First-principles data

With DFT (PBEsol), we obtain for ZrWSn2Se3S5 [P1] (remark: doubtful: the cell and its end members may not have kept one structure) an energy of mixing from ZrWSn2S8 and ZrWSn2Se8 in the C2/m structure of -10.39 meV/atom.